DFT results

We ran r2SCAN+rVV10 on a surface Si atom (bonded to 3 Si, and to Se of the adsorbate; 0.3 Å below the adsorbate-free surface's top heavy atom) beside reacted H2Se (split into HSe (on Si) and H (on Si)) on bare Si(100), with buckled dimers (p(2×2)) (coverage 0.85 per nm²) (remark: other products may be lower) and found that its d$_{min}$(Si–Si) is 2.36 angstrom, its maximum Si–Si bond length is 2.44 angstrom and its surface–adsorbate Si–Se bond length is 2.30 angstrom.